First-principles data

MACE-MPA-0 (machine-learned potential) run on Pb2SSe (R-3m), at 0.5 GPa finished: minimum optical phonon frequency ω_min at the Γ point (imaginary modes negative) = 44.73 cm-1